Calculated properties

Task: estimate the HSE result for H interstitial in an amorphous Ga-Sn mixed oxide (Ga:Sn = 1:1 by moles of metal) (mean over sites) (remark: a learned potential made the glass; not checked against measurements; leaves out levels buried in the valence band, so may be too shallow; some of its traps are shallow in r2SCAN, and may ionise in a larger cell).
Answer: εKS − ε_CBM for the occupied defect state, charge -1, hydroxyl with two trapped electrons beside it -0.91 eV

Q: What does r2SCAN ΔSCF on r2SCAN+rVV10 geometries give for a surface O atom (bonded to 2 La, and to C of the adsorbate; accepting an H bond from O; level with the adsorbate-free surface's top heavy atom) beside intact adsorbed hexafluoroacetylacetone (enol) on La2O3(0001) (hexagonal, hydroxylated, 10.0 OH/nm²) (coverage 0.83 per nm²) (remark: its lab check passed, but had no case like this; one of several forms of this termination; the surface is metastable, as it has a lower form; a bond of the surface opens; a little less sure, as it converged slowly)?
A: The O 1s core-level binding energy (CLBE, from the surface's pre-adsorption vacuum level, aligned to one measured peak) is 534.54 eV.

Task: estimate the HSE06 on r2SCAN geometries result for scandium replacing silicon at the carbon-core 90° Shockley partial basal dislocation in SiC in P6_3mc, #186 (4H polytype, Burgers vector 1/3⟨1-100⟩, line along ⟨11-20⟩, glide plane (0001), core structure: glide set, with the single-period reconstruction, one defect per 12.3 Å of line) (remark: the same calculation in r2SCAN missed its lab check in Si).
Answer: defect–dislocation binding energy at EF = EV + 0.51 eV, positive for attraction 1.95 eV and defect–dislocation binding energy at EF = EV + 2.61 eV, positive for attraction 1.16 eV

Task: estimate the HSE06 ΔSCF on r2SCAN+rVV10 geometries result for a Cl atom (bonded to In of the surface) of reacted SiCl4 (split into Cl3Si (on P) and Cl (on In)) on bare, unpassivated (110) InP (coverage 0.68 per nm²) (remark: not checked against measurements; other products may be lower).
Answer: Cl 2p3/2 core-electron binding energy shift (ΔCEBE) relative to Cl bound to Si in an isolated SiCl4 molecule -4.22 eV

Q: What does rev-vdW-DF2 give for the sublimation La2(OtBu)2(C5H5)4(s) → La2(OtBu)2(C5H5)4(g) (molecular crystal, space group P21/c, 2 formula units per primitive cell, hypothetical packing copied from the Er analogue) (remark: this method missed its lab check on differences between like compounds)?
A: The zero-point energy change on sublimation is -3.4 kJ/mol.

Task: estimate the HSE result for missing O atom near the interface of a HfO2 film on GaN(0001) (1.9 Å into the amorphous HfO2 from interface 2, the N face, (000-1), of GaN against HfO2, at a site bonded to 2 Hf) (remark: one site in one model; one charge is only metastable; this method missed its lab check).
Answer: vertical charge transition level above the GaN VBM (charge -1 → 0) 2.74 eV, lattice relaxation energy following the vertical -1 → 0 transition 0.72 eV and total mass-weighted displacement, 0/-1 5.6 amu^½ Å

Task: estimate the r2SCAN+rVV10 result for the reaction P=O + HCl → P(Cl)-OH of one molecule with one P=O bond in BPSG with an atomic ratio B:P:Si = 3:2:14 (modeled as Si28B6P4O75) (at one 1.45 Å bond picked for a low transition state and for a low product, with the attacked P bonded to 4 O, and the double bond's O to 1 P, in the product) (remark: the glass is a bond-switching model).
Answer: distance from the attacked P to the double bond's O 1.59 angstrom, r(P_attacked–Cl_molecule) 2.19 angstrom, interatomic distance between the reacting molecule's Cl and the migrating H 3.56 angstrom and r(O···H), double-bond O to transferred H 0.97 angstrom

Q: What does HISS give for Nb on Hf's site next to interstitial H in monoclinic HfO2 in P21/c (net spin 0 μB at charge +2 and 1 μB at charge +1, in a metastable form at charge +1) (remark: the pair isn't bound at some charges; the host also self-traps holes; such barriers missed their lab check, and real ones can be far lower)?
A: The classical thermal barrier for hole capture from the 1D configuration-coordinate model, starting charge state +1 is 2.40 eV and the Marcus barrier for valence-band hole capture by the +1 charge state is 2.14 eV.

Task: estimate the r2SCAN+rVV10 result for a surface Ta atom (bonded to 10 Ta, and to O of the adsorbate; level with the adsorbate-free surface's top heavy atom; one of 2 alike) beside intact adsorbed HCOOH on bare Ta(110) (coverage 0.81 per nm²).
Answer: minimum bond distance r_min(Ta–Ta) 2.77 angstrom, longest Ta–Ta bond 3.33 angstrom and surface–adsorbate Ta–O bond length 2.13 angstrom

Task: estimate the rev-vdW-DF2 result for an ordered monolayer of the phosphonic acid C11H23O3P (R-PO(OH)2 → RPO3H* + ½ H2, R = undec-10-enyl) on bare Pt(111) (3.75 molecules per nm², 1 per cell) (remark: this kind of calculation missed its lab check; such tilts were far too large).
Answer: chain tilt angle from the surface normal 51 °

Q: What does DD-RSH-CAM give for Cd-site vanadium in wurtzite CdSe in P6_3mc, #186 (remark: this method missed its lab check)?
A: The maximum stable charge state, q_max is 1 e and the lowest stable charge state is 0.00 e.

Task: estimate the RPBE//rev-vdW-DF2 result for the reaction Ru(cyclo[C(CH2CH2)CHCHCHCH])* → Ru* + cyclo[C(CH2CH2)CHCHCHCH]* on Al/Ru-terminated RuAl(110) (remark: this method puts whole depositions too far uphill).
Answer: reaction energy with each species adsorbed separately 0.97 eV

Q: What does HSE give for the H interstitial adjacent to S at a substitutional site (H_i–S_C) in cubic diamond (C) (charge 0, spin 1/2, about Cs symmetry, nucleus: C with 4 C at 1.52 to 1.60 Å, 2.77 Å from the atom with the most spin)?
A: The ¹³C Fermi contact term a is 18.5 MHz, the anisotropic ¹³C HFC A_aniso (A∥ = A_iso + 2A_aniso) is 1.25 MHz, the site spin magnetisation (Voronoi-cell integration) is 0.010 electrons, the PAW-sphere s spin population of the atom is 0.002 electrons and the p-orbital spin population in the atom's PAW sphere is 0.003 electrons.

Q: What does RPBE on r2SCAN+rVV10 geometries give for a short-circuited TiN(111)/ZrO2(001)/TiN(111) capacitor with a polar Pca2_1 film and Ti-terminated electrodes (8 cation planes thick, rock-salt TiN strained to fit the film, abrupt single-domain model, polarization counted from cubic fluorite) (remark: the same calculation in r2SCAN+rVV10 missed its lab check; a band edge is near the Fermi level in r2SCAN+rVV10, so carriers may spill into the film; electrons in the film probably pin an interface's barrier; includes any change in the interface's bonding)?
A: The ΔΦB for electrons (P away from electrode − P toward electrode) is 0.49 eV.

Q: What does r²SCAN give for heavily cadmium-doped 3C-SiC (F-43m, doping concentration 1.5×10²¹ cm⁻³, 3.12% C-site substitution) (periodic array of neutral dopants, at the undoped r2SCAN lattice, no spin-orbit coupling) (remark: not checked against measurements; its carriers are neither clearly free nor bound)?
A: The mean energy of the minority-spin Cd p level in the conduction band (above the valence band edge) is 2.60 eV, the bottom of the minority-spin Cd p level in the conduction band (above the valence band edge) is 2.44 eV, the top of the minority-spin Cd p level in the conduction band (above the valence band edge) is 2.86 eV, the filling of the minority-spin Cd p level in the conduction band is 0.0 % and the share on Cd of the minority-spin Cd p level in the conduction band is 28 %.

Task: estimate the rev-vdW-DF2 result for the band of the Si-O stretch of OH bonded to Si (the higher in wavenumber of 2 such; one mode per cell) at the reacting site before the step Al-O-H* + Hf(NMe2)4 → Al-O-Hf(NMe2)3* + HNMe2 (earlier: AlMe3 monomer binds at O-H and loses Me as CH4, then H2O replaces the grafted group's Me with OH, releasing CH4 (twice)) on hydroxylated α-cristobalite SiO2(101) (single silanols, 4.9 OH/nm²) (1.6 nm² cell) (remark: not checked against measurements).
Answer: IR band intensity per simulation cell (electric field along the surface normal) 79 km/mol

Q: What does RPBE//r2SCAN+rVV10 give for the reaction Y* + 3 F* + CO(g) → Y vacancy + YF3(CO)(g) at a top Y atom (originally bonded to 3 O and 3 F) on fluorinated Y2O3(111) surface of the bixbyite phase at a F coverage of 3.1 nm⁻² (1.94 nm² cell) (remark: not checked against measurements)?
A: The overall reaction energy, normalized per atom removed is 5.70 eV.

Task: estimate the HSE result for Mg-site Re (Re_Mg) in MgZn7Se8 in F-43m, #216 (an ordered alloy) (remark: spin-orbit coupling matters here, and is left out; less sure for a partly filled d or f shell; a charge may not be stable; the host's gap may be too narrow).
Answer: triple donor level (3+/2+) above Ev 0.03 eV and triple donor level (3+/2+) below Ec 2.46 eV

Q: What does rev-vdW-DF2 give for the Cl adatom on Si-terminated tetragonal WSi2(112) at an initial O coverage of 12.1 nm⁻² (1.24 nm² cell) (remark: the surface itself rearranges; the layer rearranges into a higher form than its reference, and a lower one may exist; may include a further rebuilding of the surface)?
A: The shortest adsorbate-to-substrate Cl–Si bond distance is 2.03 angstrom.

Q: What does r2SCAN+rVV10 give for the band of the bend of CH bonded to two C and two W (mixed with the C-C stretch of CH bonded to two C and W; one mode per cell) at the reacting site after the step aniline → NHPh* + H* (aniline dissociates at a bond to H) on bare W(110) (1.1 nm² cell) (remark: not checked against measurements; the product may have lower forms)?
A: The IR band intensity per simulation cell (electric field along the surface normal) is 6.3 km/mol.

Q: What does ωB97M-V/SMD//B3LYP-D4 give for the aqueous cleavage of the Al-As bond of AlCl2(H2O)-AsH2 (a cluster model of AlAs) by HCl (3 further explicit waters, etchant at 1 mol/L, its parts already together, a path on which the metal first binds the new group) (remark: this method missed its lab check; includes the metal's uptake of water; the metal may hold too few waters)?
A: The electronic energy of the entrance-channel complex relative to the separated-reactant asymptote is -53.8 kJ/mol, the E(TS1) − E(separated reactants), H transfer is -20.9 kJ/mol, the electronic energy of the first intermediate relative to the separated reactants (with the bond whole and no new group other than water on the metal) is -141.2 kJ/mol, the TS2 electronic energy referenced to the free reactants (Al-Cl bond-forming step) is -95.0 kJ/mol, the electronic energy of the second intermediate (bond intact, new non-water ligand on the metal) relative to separated reactants is -121.0 kJ/mol and the electronic energy ΔE of the product complex referenced to the free reactants is -125.6 kJ/mol.

Q: What does HSE06 ΔSCF on r2SCAN+rVV10 geometries give for a surface Si atom (bonded to 3 Si, and to Pt of the adsorbate; 0.2 Å below the adsorbate-free surface's top heavy atom) beside intact adsorbed Pt(MeCp)Me3 on pristine p(2×2)-reconstructed Si(100) with buckled dimers (coverage 0.85 per nm²) (remark: its lab check passed, but had no case like this; partly dissociated, with a bond stretched by over 18%; at best metastable, as a reacted form is lower)?
A: The Si 2p3/2 binding energy shift relative to the substrate peak is 0.55 eV.

Task: estimate the binary-encounter-Bethe (BEB) theory on G0W0 levels//ωB97X-D3(BJ) result for gaseous GeMe2(OMe) (name: methoxodimethylgermanium) (remark: not checked against measurements).
Answer: electron kinetic energy at the ionisation cross-section peak (E_peak) 72 eV

Task: estimate the PBEsol with spin-orbit coupling result for single-layer NbOI2 with the NbOI2 structure (at +4% biaxial strain, relaxed from a polar start) (remark: not checked against measurements).
Answer: calculated energy gap 0.96 eV